1. SrCa$_{2}$F$_{6}$ (I4/mmm, no. 139), +1% (001) biaxial strain: r2SCAN+D3(BJ) m$_{e}$* 0.58 m_0
2. Al$_{3}$GaO$_{6}$ (Cm, no. 8), -3% (010) biaxial strain: LDA m$_{e}$* 0.37 m_0
3. GeHf2O6 (C222): PW91 m$_{e}$* 0.66 m_0
4. CdSnO$_{2}$ (P4/nmm, no. 129), at p = 0.5 GPa: r2SCAN+rVV10 m$_{e}$* 0.46 m_0